Calculated properties

[RPBE on r2SCAN+rVV10 geometries] a shorted capacitor of monoclinic (P21/c) HfO2 (001) between Rh(110) electrodes, 8 cation planes thick, clamped to the polar phase's lattice, twofold axis a along the polar phase's long axis, fcc Rh strained to fit the film, abrupt single-domain model (remark: not checked against measurements): out-of-plane electric field in the film (magnitude) = 0.0 MV/cm
[r2SCAN+rVV10] short-circuited MoN(0001)/ZrO2(001)/MoN(0001) capacitor with a polar Pca2_1 film and Mo-terminated electrodes, 8 cation planes thick, NiAs-type MoN strained to fit the film, abrupt single-domain model, polarization counted from cubic fluorite (remark: not checked against measurements; the electrode is strained by up to 7.6%): out-of-plane electric field in the film (negative if it opposes the polarization) = 5.2 MV/cm